Simulation summary

Co2 Ge2 La2 N1 (010) surface [C2/m, No. 12], 9.8 Å film; HSE06; calculated E_g 0.00 eV
Al2 Ga3 P5 [Imm2, No. 44]; HSE06; calculated E_g 2.29 eV